Calculated properties

SmTbO<sub>2</sub>Te (space group #107) was studied in DFT-r2SCAN, where its distance to the next valence band equals 1.22 eV.